Computed values

Calculations on Ba1 P2 Pd1 in #63 with DFT (PBEsol) yield a magnetization M of 0.00 μB/atom.
Calculations on TiNbMo in P-3m1 with DFT (PBE) yield a magnetization M of 0.00 μB/atom.
Calculations on Al1 Co3 Sn1 Ti2 in #160 with DFT (PBE) yield a magnetization M of 0.00 μB/atom.
With r2SCAN+rVV10, we obtain for Cs1 I5 Tl4 in #166 a magnetization M of 0.00 μB/atom.
Calculations on alpha-SnS in Pnma with r2SCAN meta-GGA yield a magnetization M of 0.00 μB/atom.
With r2SCAN meta-GGA, we obtain for Li3 Mn1 Ni4 O8 in #139 a magnetization M of 0.00 μB/atom.
Calculations on Li3 Mn1 Ni2 O6 in #5 with r2SCAN+U yield a magnetization M of 0.50 μB/atom.
Calculations on P1 Pd1 S1 in #60 with r2SCAN+rVV10 yield a magnetization M of 0.00 μB/atom.